Relaxed structures from a DFT study of Hg on Zn's site at the threading screw (c-type) dislocation in ZnO (P63mc)

They can include metastable forms and reference structures, such as a clean host or a free molecule. Learned potentials proposed many of the starting structures, and made any amorphous part.

The defect in the dipole's cell (HgO336Zn335, charge +1, net moment 1 μB), relaxed in r2SCAN:
672
Lattice="17.7143 -19.567 2.6031 20.9673 19.567 -2.603 0 0 10.4225" pbc="T T T"
O 27.65 12.126 -1.482
O 18.047 12.11 -1.392
O 16.46 14.881 -1.385
O 21.235 12.128 -1.257
O 24.446 12.134 -1.289
Zn 14.754 10.247 -1.078
O 19.615 14.96 -1.126
O 22.836 14.954 -1.081
Zn 16.392 7.484 -0.869
Zn 27.696 10.248 -0.906
Zn 26.072 7.451 -0.78
Zn 18.003 10.235 -0.795
Zn 16.377 12.986 -0.847
O 21.202 17.761 -0.786
Zn 19.608 7.437 -0.68
Zn 22.846 7.444 -0.651
Zn 21.228 10.243 -0.676
Zn 24.461 10.251 -0.713
Zn 26.09 13.045 -0.695
Zn 24.468 4.645 -0.557
Zn 17.985 4.654 -0.597
Zn 19.609 13.046 -0.632
Zn 22.846 13.044 -0.582
Zn 21.223 4.653 -0.499
Zn 17.962 15.812 -0.484
Zn 21.221 15.829 -0.367
O 35.611 1.864 -0.17
O 5.125 4.651 -0.1
Zn 1.875 0.898 0.132
Zn 5.114 0.89 0.112
O 8.302 4.776 0.085
Zn 14.58 -0.885 0.17
Zn 27.54 -0.86 0.193
Zn 8.314 0.847 0.195
Zn 37.306 0.89 0.21
O 9.766 2.13 0.173
O 34.05 4.641 0.306
Zn 34.042 0.827 0.43
O 32.261 1.791 0.375
O 9.992 7.464 0.409
Zn 16.336 -3.661 0.507
Zn 26.026 -3.678 0.512
Zn 6.73 3.666 0.507
O 11.448 -4.644 0.618
O 11.646 4.652 0.596
O 11.596 10.27 0.55
O 30.943 -4.652 0.665
Zn 30.758 -1.549 0.726
O 30.824 4.648 0.749
Zn 11.537 1.547 0.75
O 13.214 7.475 0.773
Zn 27.594 -6.589 0.92
Zn 13.122 -3.582 0.853
Zn 9.829 3.927 0.924
Zn 8.283 6.582 0.852
O 29.246 7.448 0.932
O 14.809 10.289 0.903
Zn 29.126 -3.956 0.964
O 8.278 -4.612 1.096
O 13.442 1.998 1.072
Zn 32.512 3.676 1.061
O 14.833 4.701 1.124
O 16.425 7.478 1.11
O 27.633 10.245 1.073
O 16.411 13.106 1.124
Zn 11.564 -6.493 1.249
O 9.954 -1.711 1.21
O 29.222 1.835 1.173
O 27.605 4.652 1.174
Zn 11.54 6.531 1.207
O 26.019 7.45 1.197
O 18.022 10.281 1.181
Zn 30.855 -6.53 1.312
O 32.631 -1.965 1.255
O 19.611 7.439 1.298
O 22.823 7.443 1.328
O 21.221 10.27 1.302
O 24.426 10.275 1.265
O 19.62 13.104 1.345
O 26.038 13.092 1.287
Zn 9.95 -9.317 1.397
O 5.097 -4.613 1.417
O 17.99 4.613 1.383
O 24.43 4.617 1.424
Zn 30.919 6.515 1.386
Zn 13.139 9.346 1.37
O 22.824 13.09 1.396
Zn 9.971 -3.687 1.513
O 21.21 4.617 1.481
Zn 14.731 12.152 1.534
O 17.993 15.921 1.489
Zn 8.349 -6.507 1.622
O 6.707 -1.81 1.59
O 16.35 1.771 1.647
O 26.066 1.809 1.61
Zn 13.148 3.832 1.646
Zn 29.289 3.764 1.622
Zn 14.753 6.591 1.641
Zn 29.303 9.321 1.552
O 21.21 15.895 1.61
Zn 32.459 -3.87 1.71
Zn 30.915 1.061 1.725
O 19.588 1.806 1.724
O 22.833 1.808 1.73
Zn 27.68 6.543 1.723
Zn 16.362 9.355 1.694
O 3.487 -1.809 1.764
O 35.649 -1.789 1.808
Zn 26.058 9.32 1.808
Zn 17.976 12.137 1.837
Zn 27.665 12.085 1.758
Zn 16.297 14.958 1.832
Zn 17.968 6.521 1.889
Zn 24.448 6.52 1.944
Zn 19.595 9.319 1.885
Zn 22.832 9.322 1.926
Zn 24.451 12.125 1.944
Zn 6.758 -3.741 2.014
O 21.172 -0.979 2.044
Zn 16.332 3.724 1.979
Zn 26.074 3.736 2.037
Zn 21.211 6.522 1.996
Zn 21.211 12.121 1.975
O 17.91 -0.993 2.063
O 24.405 -0.984 2.062
O 1.871 0.975 2.115
O 5.134 0.982 2.1
Zn 19.574 14.92 2.11
Zn 3.505 -3.736 2.191
O 14.549 -1.049 2.204
O 27.541 -0.976 2.163
O 8.359 1.015 2.197
Zn 27.711 0.963 2.245
O 37.293 0.976 2.191
Zn 19.579 3.733 2.158
Zn 22.827 3.731 2.171
Zn 22.828 14.91 2.151
O 19.566 -3.757 2.344
Zn 8.258 -0.922 2.282
Zn 11.054 -0.631 2.262
Zn 14.632 0.958 2.272
O 22.818 -3.758 2.357
O 30.546 -0.756 2.398
Zn 17.958 0.946 2.434
Zn 24.464 0.954 2.43
O 34.008 0.972 2.416
Zn 21.183 17.691 2.427
O 19.585 -14.92 2.466
O 21.198 -6.534 2.537
O 16.314 -3.755 2.486
O 26.07 -3.754 2.504
Zn 1.876 -0.956 2.523
Zn 5.121 -0.959 2.457
Zn 33.93 -1.049 2.499
Zn 21.206 0.95 2.459
O 6.755 3.757 2.497
O 16.32 -14.925 2.59
O 21.209 -12.124 2.607
O 19.584 -9.331 2.638
O 17.96 -6.534 2.601
O 24.45 -6.539 2.631
Zn 37.292 -0.967 2.558
O 17.963 -12.137 2.653
O 24.425 -12.078 2.718
O 22.817 -9.311 2.662
O 11.548 1.127 2.697
O 16.351 -9.344 2.764
O 26.074 -9.326 2.847
O 14.722 -6.574 2.814
O 13.073 -3.797 2.841
Zn 16.28 -1.807 2.835
Zn 19.546 -1.833 2.775
Zn 22.78 -1.834 2.786
Zn 3.506 1.824 2.829
O 8.353 6.574 2.828
O 14.723 -12.123 2.853
O 27.681 -6.534 2.898
O 29.285 -3.767 2.91
Zn 25.959 -1.826 2.913
Zn 6.723 1.827 2.922
O 9.954 3.855 2.876
Zn 21.213 -15.89 3.014
O 13.106 -9.324 3.034
Zn 21.185 -4.63 3.039
Zn 35.712 1.785 3.03
O 32.486 3.784 3.041
O 9.997 9.332 3.005
Zn 17.982 -15.887 3.06
Zn 17.964 -4.624 3.105
Zn 24.411 -4.633 3.114
Zn 29.05 -1.823 3.088
Zn 5.108 4.634 3.12
Zn 19.601 -13.086 3.202
Zn 22.815 -13.083 3.234
O 11.484 -12.122 3.168
Zn 19.591 -7.446 3.219
Zn 22.802 -7.431 3.239
O 11.491 -6.509 3.229
Zn 9.822 1.926 3.223
O 11.604 6.504 3.19
Zn 14.762 -15.906 3.276
Zn 16.378 -13.086 3.326
Zn 17.994 -10.276 3.311
Zn 21.203 -10.264 3.263
Zn 16.39 -7.461 3.349
O 30.913 -6.475 3.296
Zn 14.77 -4.673 3.31
O 13.209 9.306 3.35
Zn 24.403 -10.228 3.376
O 9.888 -9.315 3.375
Zn 26.011 -7.448 3.421
Zn 27.589 -4.643 3.415
Zn 13.186 -1.934 3.401
Zn 8.259 4.689 3.391
O 30.858 6.493 3.368
Zn 14.774 -10.257 3.507
O 9.764 -3.837 3.483
Zn 34.182 4.676 3.494
O 29.249 9.303 3.532
O 14.82 12.129 3.512
Zn 13.161 -13.063 3.593
Zn 27.643 -10.235 3.63
O 8.251 -6.548 3.603
O 32.5 -3.658 3.641
Zn 32.689 1.916 3.562
O 13.145 3.592 3.614
O 29.19 3.772 3.605
O 14.79 6.466 3.615
Zn 9.93 7.459 3.626
Zn 13.167 -7.449 3.653
Zn 29.24 -7.424 3.737
O 30.861 1.256 3.701
O 27.624 6.522 3.702
O 16.41 9.296 3.671
O 27.633 12.104 3.737
Zn 11.558 -10.258 3.818
Zn 11.543 -4.621 3.817
Zn 11.48 4.649 3.85
O 26.028 9.312 3.786
Zn 11.546 10.278 3.783
O 18.031 12.118 3.813
O 16.443 14.963 3.809
Zn 30.814 -4.609 3.911
O 18.002 6.467 3.867
O 24.429 6.473 3.924
O 19.624 9.291 3.863
O 22.832 9.301 3.905
O 24.443 12.139 3.922
Zn 9.951 -7.453 4.02
O 6.676 -3.648 4.004
O 11.341 -1.374 3.97
O 16.374 3.647 3.957
O 26.036 3.646 4.022
Zn 30.934 4.622 3.97
O 21.22 6.477 3.973
Zn 13.126 7.452 4.02
O 21.232 12.124 3.955
O 19.595 3.674 4.136
O 22.819 3.669 4.15
Zn 14.751 10.259 4.134
O 19.624 14.948 4.092
O 22.846 14.953 4.131
O 3.461 -3.673 4.17
Zn 29.307 7.442 4.151
O 8.172 -0.791 4.262
O 14.621 0.839 4.272
O 27.628 0.804 4.254
Zn 12.788 1.732 4.332
Zn 29.162 1.968 4.325
Zn 14.693 4.617 4.316
Zn 16.351 7.439 4.337
Zn 27.687 10.227 4.315
Zn 16.37 13.054 4.315
Zn 8.272 -4.762 4.38
Zn 9.551 -2.141 4.35
O 5.051 -0.879 4.436
O 17.944 0.889 4.411
O 21.202 0.891 4.438
O 24.442 0.874 4.413
Zn 27.649 4.705 4.417
Zn 26.051 7.462 4.436
Zn 17.981 10.238 4.403
O 21.241 17.758 4.409
O 1.834 -0.892 4.502
O 37.257 -0.889 4.534
O 33.949 -0.828 4.505
Zn 19.587 7.435 4.525
Zn 21.215 10.239 4.534
Zn 24.45 10.257 4.498
Zn 26.085 13.053 4.518
Zn 5.101 -4.653 4.642
Hg 31.761 -1.497 4.554
Zn 17.941 4.639 4.616
Zn 22.83 7.444 4.56
Zn 19.601 13.035 4.578
Zn 22.841 13.044 4.629
Zn 21.202 4.649 4.71
Zn 24.448 4.644 4.655
Zn 17.98 15.822 4.712
O 16.348 -1.877 4.823
O 19.595 -1.876 4.756
O 22.864 -1.879 4.768
O 3.511 1.87 4.811
Zn 16.249 1.857 4.777
Zn 21.231 15.829 4.835
Zn 6.672 -1.871 4.913
O 26.177 -1.866 4.896
Zn 35.587 -1.876 4.946
O 6.811 1.862 4.906
Zn 19.564 1.872 4.943
Zn 26.079 1.855 4.866
O 17.968 -15.822 5.039
O 21.219 -15.82 4.994
O 21.219 -4.651 5.019
Zn 3.463 -1.88 4.999
Zn 22.827 1.867 4.955
O 35.65 1.862 5.023
O 17.962 -4.651 5.085
O 24.493 -4.648 5.098
O 29.543 -1.863 5.059
O 5.151 4.641 5.103
O 19.599 -13.041 5.18
O 22.839 -13.028 5.215
O 21.218 -10.237 5.242
O 19.594 -7.445 5.198
O 22.845 -7.43 5.218
O 10.137 1.883 5.153
O 14.726 -15.841 5.253
O 16.351 -13.045 5.305
O 17.984 -10.262 5.289
O 16.378 -7.487 5.327
O 14.786 -4.773 5.29
Zn 17.978 -0.889 5.285
Zn 21.221 -0.902 5.274
Zn 24.484 -0.896 5.3
Zn 1.887 0.897 5.344
Zn 5.148 0.891 5.328
O 24.457 -10.217 5.353
O 26.099 -7.436 5.398
O 27.772 -4.629 5.387
O 13.322 -2.123 5.375
Zn 27.834 -0.879 5.362
Zn 14.779 -0.844 5.389
Zn 8.488 0.886 5.402
Zn 37.322 0.879 5.425
O 8.406 4.653 5.36
Zn 17.977 -17.745 5.478
O 14.733 -10.237 5.486
O 34.131 4.742 5.476
O 13.124 -13.013 5.569
O 13.099 -7.459 5.636
Zn 19.597 -3.678 5.577
Zn 22.836 -3.686 5.583
Zn 34.11 0.829 5.649
O 32.58 2.071 5.551
O 10.005 7.448 5.606
Zn 19.607 -14.941 5.697
O 29.351 -7.43 5.717
Zn 16.363 -3.662 5.698
Zn 26.075 -3.671 5.736
Zn 6.746 3.662 5.737
Zn 16.39 -14.945 5.822
Zn 21.21 -12.116 5.839
O 11.497 -10.262 5.799
Zn 17.993 -6.479 5.827
Zn 21.209 -6.479 5.772
O 11.443 -4.644 5.815
O 11.633 4.646 5.822
O 11.598 10.249 5.762
Zn 18.002 -12.135 5.886
Zn 19.603 -9.299 5.87
Zn 22.812 -9.283 5.899
Zn 24.44 -6.476 5.867
O 31.014 -4.589 5.907
Zn 24.404 -12.089 5.963
Zn 16.406 -9.33 6
O 9.878 -7.463 6.003
Zn 11.551 -1.534 5.958
O 30.833 4.625 5.974
Zn 8.334 6.496 6.046
O 13.202 7.446 5.996
Zn 14.798 -12.107 6.078
Zn 26.042 -9.294 6.076
Zn 14.811 -6.573 6.067
Zn 27.669 -6.478 6.111
Zn 13.263 -3.918 6.13
Zn 29.312 -3.59 6.088
Zn 9.959 3.59 6.067
O 29.24 7.462 6.134
O 14.809 10.254 6.113
Zn 13.167 -9.322 6.264
O 9.645 -1.991 6.293
Zn 30.928 1.646 6.305
O 29.07 1.944 6.326
Zn 32.639 3.897 6.348
O 14.811 4.616 6.289
O 16.409 7.44 6.314
O 27.649 10.284 6.293
O 16.463 12.99 6.293
Zn 11.567 -12.127 6.405
Zn 11.553 -6.52 6.432
O 8.258 -4.692 6.355
O 13.136 1.718 6.401
O 27.586 4.69 6.398
Zn 11.524 6.499 6.444
O 26.016 7.474 6.414
O 18.035 10.227 6.38
Zn 30.869 -6.46 6.536
O 19.619 7.423 6.505
O 22.829 7.44 6.54
O 21.231 10.262 6.513
O 24.433 10.285 6.477
O 26.058 13.107 6.497
Zn 9.954 -9.33 6.606
O 5.099 -4.605 6.622
O 17.991 4.614 6.599
O 24.437 4.61 6.635
Zn 30.911 6.529 6.574
Zn 13.139 9.319 6.579
O 19.636 13.084 6.559
O 22.841 13.091 6.607
Zn 13.118 3.696 6.708
O 21.219 4.611 6.691
Zn 14.75 12.117 6.729
O 18.044 15.916 6.702
O 16.381 1.812 6.775
Zn 14.741 6.512 6.814
Zn 29.31 9.335 6.763
O 21.247 15.895 6.815
Zn 8.338 -6.581 6.872
Zn 9.946 -3.821 6.869
Zn 32.493 -3.659 6.864
O 6.739 -1.766 6.886
O 35.766 -1.799 6.934
O 32.619 -1.669 6.851
O 19.6 1.808 6.926
O 22.847 1.799 6.939
O 26.094 1.764 6.855
Zn 29.247 3.837 6.906
Zn 27.674 6.58 6.949
Zn 16.363 9.318 6.893
O 3.504 -1.804 6.98
Zn 26.073 9.348 7.022
Zn 17.969 6.521 7.097
Zn 19.615 9.297 7.097
Zn 22.846 9.319 7.136
Zn 18.024 12.063 7.052
Zn 16.479 14.761 7.071
Zn 6.759 -3.719 7.215
Zn 16.332 3.742 7.201
Zn 26.075 3.712 7.237
Zn 21.219 6.514 7.206
Zn 24.455 6.517 7.154
Zn 21.236 12.112 7.187
Zn 24.475 12.135 7.154
O 17.956 -0.984 7.273
O 21.223 -0.982 7.256
O 24.5 -0.997 7.279
O 1.882 0.981 7.327
O 5.16 0.995 7.312
Zn 19.631 14.899 7.316
Zn 3.512 -3.733 7.408
O 27.879 -1.086 7.383
O 14.734 -1.009 7.389
O 37.291 0.985 7.413
O 8.523 1.05 7.436
Zn 19.585 3.733 7.362
Zn 22.833 3.724 7.382
Zn 22.866 14.91 7.361
O 17.95 -17.698 7.461
Zn 8.464 -0.957 7.506
Zn 12.025 0.654 7.46
Zn 14.828 0.929 7.474
Zn 27.752 0.911 7.483
O 19.592 -3.752 7.557
O 22.846 -3.762 7.562
Zn 17.971 0.958 7.629
O 19.599 -14.923 7.677
O 21.213 -6.537 7.75
O 16.339 -3.754 7.689
O 26.099 -3.774 7.711
Zn 1.899 -0.951 7.737
Zn 5.137 -0.945 7.683
Zn 34.284 -0.904 7.736
Zn 21.215 0.949 7.667
Zn 24.467 0.943 7.651
O 34.022 1.043 7.655
O 6.766 3.754 7.716
Zn 21.268 17.679 7.657
O 16.345 -14.918 7.802
O 21.224 -12.131 7.819
O 19.596 -9.332 7.849
O 17.974 -6.534 7.808
O 24.459 -6.539 7.844
Zn 37.367 -0.958 7.768
Zn 31.488 -0.526 7.756
O 17.978 -12.133 7.865
O 24.463 -12.127 7.938
O 22.834 -9.328 7.876
O 11.546 -1.11 7.897
O 16.367 -9.331 7.977
O 14.745 -6.563 8.044
Zn 19.591 -1.827 7.988
Zn 22.843 -1.837 7.985
Zn 26.113 -1.831 8.041
Zn 3.525 1.831 8.035
O 8.361 6.573 8.021
O 14.756 -12.084 8.056
O 26.077 -9.345 8.052
O 27.694 -6.579 8.084
O 13.139 -3.846 8.082
O 29.336 -3.817 8.076
Zn 16.371 -1.822 8.108
Zn 6.797 1.809 8.071
O 10.01 3.801 8.055
Zn 21.229 -15.89 8.223
O 13.11 -9.314 8.244
Zn 21.211 -4.629 8.249
O 30.859 1.168 8.232
O 9.981 9.316 8.215
Zn 17.996 -15.89 8.271
Zn 17.991 -4.627 8.306
Zn 24.436 -4.631 8.338
Zn 35.731 1.838 8.268
O 32.493 3.788 8.315
Zn 5.118 4.622 8.342
Zn 19.611 -13.088 8.414
Zn 22.827 -13.094 8.449
O 11.492 -12.11 8.388
Zn 19.603 -7.447 8.429
Zn 22.815 -7.443 8.449
O 11.491 -6.492 8.415
Zn 13.27 -1.914 8.416
O 11.599 6.511 8.425
Zn 14.778 -15.899 8.463
Zn 16.389 -13.079 8.535
Zn 18.005 -10.275 8.526
Zn 21.212 -10.27 8.474
O 30.926 -6.509 8.517
Zn 8.315 4.675 8.528
Zn 24.42 -10.266 8.58
O 9.89 -9.29 8.587
Zn 16.413 -7.457 8.576
Zn 26.021 -7.464 8.618
Zn 14.837 -4.675 8.596
Zn 27.633 -4.684 8.562
Zn 29.187 -1.966 8.622
Zn 9.892 1.939 8.619
O 30.849 6.5 8.554
O 13.207 9.313 8.56
Zn 14.788 -10.229 8.724
O 13.321 3.84 8.678
O 29.252 9.303 8.742
O 14.826 12.116 8.716
Zn 13.203 -12.992 8.816
Zn 27.643 -10.257 8.835
O 8.305 -6.454 8.846
O 32.674 -3.882 8.837
O 9.951 -3.577 8.838
Zn 32.597 1.912 8.803
Zn 34.205 4.679 8.757
O 14.84 6.551 8.795
Zn 9.922 7.448 8.848
Zn 13.169 -7.437 8.853
Zn 29.247 -7.444 8.947
O 29.245 3.655 8.873
O 27.647 6.487 8.925
O 16.429 9.325 8.874
Zn 11.558 -10.239 9.032
Zn 11.544 4.626 9.02
O 26.043 9.307 8.998
Zn 11.532 10.248 8.992
Zn 11.616 -4.634 9.068
Zn 30.869 -4.628 9.09
O 18.02 6.478 9.079
O 24.442 6.473 9.132
O 19.638 9.29 9.076
O 22.84 9.301 9.115
O 6.719 -3.641 9.193
O 11.738 1.379 9.176
O 16.408 3.649 9.19
O 26.049 3.647 9.217
Zn 30.927 4.654 9.195
O 21.234 6.478 9.184
Zn 13.14 7.456 9.213
Zn 9.971 -7.433 9.253
O 31.05 -1.513 9.278
O 19.621 3.674 9.342
O 3.499 -3.672 9.386
O 22.836 3.671 9.36
Zn 29.312 7.447 9.376
Zn 8.406 -4.603 9.546
O 8.481 -0.837 9.505
O 14.902 0.793 9.455
O 27.703 0.799 9.478
Zn 13.528 2.146 9.55
Zn 6.744 -7.426 9.567
Zn 10.329 -1.72 9.562
O 18.023 0.877 9.609
O 21.23 0.888 9.646
O 24.46 0.879 9.629
Zn 29.403 1.818 9.594
Zn 27.691 4.652 9.623
Zn 14.815 4.765 9.571
Zn 32.89 -2.21 9.728
O 1.9 -0.893 9.716
O 5.153 -0.888 9.659
O 37.365 -0.884 9.747
O 34.236 -0.824 9.706
Zn 5.156 -4.635 9.856
Zn 6.853 -1.851 10.015
O 19.546 -1.879 9.969
O 22.795 -1.891 9.965
O 26.012 -1.909 10.02
O 3.491 1.874 10.017
Zn 26.115 1.862 10.046
O 16.254 -1.864 10.092
O 6.739 1.878 10.061
Zn 16.408 1.872 10.096
O 21.224 -15.814 10.202
O 21.185 -4.656 10.229
Zn 3.543 -1.876 10.204
Zn 19.613 1.879 10.165
Zn 22.847 1.873 10.171
O 17.971 -15.816 10.251
O 24.439 -4.665 10.317
O 17.923 -4.647 10.289
O 12.922 -1.882 10.347
Zn 35.788 -1.913 10.262
O 14.727 -15.81 10.448
O 19.591 -13.036 10.392
O 22.831 -13.041 10.427
O 19.569 -7.443 10.409
O 22.815 -7.443 10.427
O 16.347 -13.033 10.515
O 17.964 -10.244 10.504
O 21.202 -10.242 10.453
O 27.61 -4.789 10.542
Zn 17.922 -0.892 10.502
Zn 21.174 -0.903 10.483
Zn 24.396 -0.9 10.5
O 24.432 -10.243 10.556
O 26.038 -7.498 10.597
O 16.331 -7.445 10.552
O 14.67 -4.651 10.566
O 28.99 -2.161 10.597
Zn 17.988 -17.737 10.688
O 14.723 -10.232 10.702
O 13.121 -13.02 10.793
O 13.081 -7.449 10.833
Zn 19.567 -3.68 10.786
Zn 22.799 -3.687 10.797
Zn 19.612 -14.937 10.908
O 29.314 -7.459 10.933
Zn 16.397 -14.93 11.03
O 11.493 -10.254 11.01
Zn 17.974 -6.472 11.045
Zn 21.19 -6.482 10.981
Zn 17.997 -12.121 11.097
Zn 21.208 -12.12 11.05
Zn 19.593 -9.297 11.082
Zn 22.801 -9.294 11.106
Zn 24.413 -6.492 11.071
Zn 24.405 -12.115 11.162
Zn 16.385 -9.298 11.212
O 9.887 -7.447 11.229
Zn 14.796 -12.099 11.299
Zn 26.014 -9.341 11.29
Zn 14.752 -6.49 11.262
Zn 13.161 -9.303 11.477
Zn 11.558 -12.12 11.611
O 17.941 -17.693 12.669
